First-principles data

CCSD(T)//ωB97X-D3(BJ) run on the gas-phase ion-pair formation e⁻ + tBuCl → CH3CClCH3⁺ + CH3⁻ + e⁻, parent molecule: tert-butyl chloride (remark: not checked against measurements) finished: Eth (thermochemical, 0 K) = 10.92 eV
PBE0-D3(BJ) run on gas-phase reaction SiCl3(OH) → SiCl3 + OH finished: d(Si-O) to the leaving ligand in the reactant = 1.616 Å, overall Wiberg-Mayer bond order between the leaving ligand and the rest of the complex = 0.81, compliance-based force constant of the bond that breaks = 520 N/m, net charge on the dissociating ligand in the undissociated reactant from Bader analysis = -0.80 e, vertical electronic dissociation energy (unrelaxed fragments) = 527 kJ mol⁻¹
PBEsol ΔSCF on HSE06 geometries run on amorphous HfO2 on amorphous In3GaZn2O8, O atom (bonded to 1 Ga at 1.90 Å, 1 In at 2.13 Å and 1 Hf at 2.17 Å; 3.6 Å from the defect's centre; 1.9 Å into the amorphous In3GaZn2O8 from the interface) at N on O's site with added H (charge +2; 1.6 Å into the amorphous In3GaZn2O8 from the interface) in a stack (remark: atoms' shifts narrowly missed their lab check; one small model of the interface; includes a wider rearrangement of the stack; a lower structure may be missing) finished: O 1s binding energy shift with respect to the same atom without the defect = 0.03 eV, O 1s initial-state shift referenced to the same atom without the defect = -0.02 eV, final-state component of the O 1s CLS vs. the same atom in the defect-free cell = 0.05 eV
LAK with a full core hole on r²SCAN geometries run on amorphous InGaZnO4, O atom (neighbours Zn at 1.91 Å (which has 4 O), Zn at 2.06 Å (5 O), In at 2.09 Å (5 O), In at 2.28 Å (6 O)), defect-free, quenched sample 6, 1 eV broadening, energy scale calibrated to ZnO's measured peak (remark: not checked against measurements; a learned potential made the glass) finished: O K-edge XAS peak cross-section (1st of 4 peaks) = 1.12 Mb, peak absorption cross section at the oxygen K edge (2nd peak out of 4) = 0.60 Mb, O K-edge NEXAFS cross section at the 3rd of 4 maxima = 0.61 Mb, σ_abs at the 4th of 4 O K-edge maxima = 0.62 Mb